| crystal | case | functional | remark | result |
|---|---|---|---|---|
| CHNH2(a) → NH2(a) + CH(a) on the cobalt (0001) surface | - | harmonic transition-state theory on rev-vdW-DF2 | this method missed its lab check on barriers | log10 of the forward rate constant in s⁻¹ (200 °C) 5.7; log10 of the forward rate constant in s⁻¹ (300 °C) 7.1; log10 of the forward rate constant in s⁻¹ (400 °C) 8.1; log10 of the backward rate constant in s⁻¹ (300 °C, per site at unit coverages) 2.1 |
| reaction SiOC(CH3)(CHC(CH3)(O))* → acac* + Si* on Si-terminated IrSi(011) (axes b < a < c) | acac: acetylacetonate | harmonic transition-state theory on rev-vdW-DF2 | this method missed its lab check on barriers | log10 of the forward rate constant in s⁻¹ (200 °C) 4.1; log10 of the forward rate constant in s⁻¹ (300 °C) 6.0; log10 of the forward rate constant in s⁻¹ (400 °C) 7.4; log10 of the backward rate constant in s⁻¹ (300 °C, per site at unit coverages) 7.8 |
| SiBr2I2(a) → SiBrI2(a) + Br(a) on the Si-terminated (110) face of Mo3Si | - | harmonic transition-state theory on rev-vdW-DF2 | this method missed its lab check on barriers; no saddle, and the path may rise further | log10 of the forward rate constant in s⁻¹ (200 °C) 10.2; log10 of the forward rate constant in s⁻¹ (300 °C) 10.7; log10 of the forward rate constant in s⁻¹ (400 °C) 11.0; log10 of the backward rate constant in s⁻¹ (300 °C, per site at unit coverages) 6.2; log10 of the reaction probability per collision from the gas (300 °C) 0.0 |
| the reaction Al(iPr-amd)(CH3)* → Al(CH3)* + iPr-amd* on Al/Ni-terminated NiAl(110) | iPr-amd: N,N'-diisopropylacetamidinate | harmonic transition-state theory on r2SCAN+rVV10//rev-vdW-DF2 | the same calculation in rev-vdW-DF2 missed its lab check on barriers; DFT didn't follow the whole path | log10 of the forward rate constant in s⁻¹ (200 °C) 4.1; log10 of the forward rate constant in s⁻¹ (300 °C) 5.7; log10 of the forward rate constant in s⁻¹ (400 °C) 6.8; log10 of the backward rate constant in s⁻¹ (300 °C, per site at unit coverages) 8.0 |
| the reaction CH3N(CH2)CH3* → CH3N(CH2)CH2* + H* on Al-terminated RuAl(100) | - | harmonic transition-state theory on r2SCAN+rVV10//rev-vdW-DF2 | the same calculation in rev-vdW-DF2 missed its lab check on barriers | log10 of the forward rate constant in s⁻¹ (200 °C) -0.9; log10 of the forward rate constant in s⁻¹ (300 °C) 1.4; log10 of the forward rate constant in s⁻¹ (400 °C) 3.0; log10 of the backward rate constant in s⁻¹ (300 °C, per site at unit coverages) 3.9 |
| scission of surface-bound CH3C(C)C into surface-bound CH3CC and a carbon adatom on Ir(111) | - | harmonic transition-state theory on optB88-vdW//rev-vdW-DF2 | the same calculation in rev-vdW-DF2 missed its lab check on barriers | log10 of the forward rate constant in s⁻¹ (200 °C) 2.5; log10 of the forward rate constant in s⁻¹ (300 °C) 4.4; log10 of the forward rate constant in s⁻¹ (400 °C) 5.9; log10 of the backward rate constant in s⁻¹ (300 °C, per site at unit coverages) 4.3 |
| CCCCC(a) → CCC(a) + C2(a), CoSi(100), Co/Si termination | - | harmonic transition-state theory on RPBE//rev-vdW-DF2 | - | log10 of the forward rate constant in s⁻¹ (200 °C) 1.6; log10 of the forward rate constant in s⁻¹ (300 °C) 3.6; log10 of the forward rate constant in s⁻¹ (400 °C) 5.0; log10 of the backward rate constant in s⁻¹ (300 °C, per site at unit coverages) 3.4 |
| surface reaction cyclo[CH2CH2CH2CH2CH]* → cyclo[CH2CH2CH2CHCH]* + H* on a δ-Ni2Si(100) surface terminated by Ni (axes chosen so that b < a < c) | - | harmonic transition-state theory on RPBE//rev-vdW-DF2 | - | log10 of the forward rate constant in s⁻¹ (200 °C) 12.9; log10 of the forward rate constant in s⁻¹ (300 °C) 12.9; log10 of the forward rate constant in s⁻¹ (400 °C) 13.0; log10 of the backward rate constant in s⁻¹ (300 °C, per site at unit coverages) 9.0 |
| reaction Ru(EtCp)(dmpd)* → Ru(EtCp)* + dmpd* on Ru(0001) precovered with 7.5 O per nm² | 1.59 nm² cell, dmpd: 2,4-dimethylpentadienyl | harmonic transition-state theory on RPBE//rev-vdW-DF2 | the path may rise further; only an estimate, as no saddle converged; may be too fast, as any rise to the separated fragments isn't counted; the reactant is unbound in this method, so this means little | log10 of the forward rate constant in s⁻¹ (200 °C) -7.7; log10 of the forward rate constant in s⁻¹ (300 °C) -3.8; log10 of the forward rate constant in s⁻¹ (400 °C) -1.1 |
| elementary step C2H2_ad → 2 CH_ad on Al-terminated Al3Ti(110) | - | harmonic transition-state theory on RPBE//rev-vdW-DF2 | - | log10 of the forward rate constant in s⁻¹ (200 °C) 5.9; log10 of the forward rate constant in s⁻¹ (300 °C) 7.2; log10 of the forward rate constant in s⁻¹ (400 °C) 8.2; log10 of the backward rate constant in s⁻¹ (300 °C, per site at unit coverages) 8.9; log10 of the reaction probability per collision from the gas (300 °C) 0.0 |
| elementary step NH2NH* → NH2* + NH* on the Mo/N termination of β-Mo2N(001) | - | harmonic transition-state theory on rev-vdW-DF2 | this method missed its lab check on barriers | log10 of the forward rate constant in s⁻¹ (200 °C) 8.1; log10 of the forward rate constant in s⁻¹ (300 °C) 9.1; log10 of the forward rate constant in s⁻¹ (400 °C) 9.8; log10 of the backward rate constant in s⁻¹ (300 °C, per site at unit coverages) -8.1 |
| acac* + O* → CH3C(O)CHC(CH2)O* + OH* on the Rh(211) surface | acac: acetylacetonate | harmonic transition-state theory on r2SCAN+rVV10//rev-vdW-DF2 | the same calculation in rev-vdW-DF2 missed its lab check on barriers; a lower path, on which other bonds change too, may exist; the barrier may be too low, as DFT didn't follow the whole path; the slab's lower magnetic state isn't used | log10 of the forward rate constant in s⁻¹ (200 °C, per site at unit coverages) 3.0; log10 of the forward rate constant in s⁻¹ (300 °C, per site at unit coverages) 4.4; log10 of the forward rate constant in s⁻¹ (400 °C, per site at unit coverages) 5.5; log10 of the backward rate constant in s⁻¹ (300 °C, per site at unit coverages) 1.3 |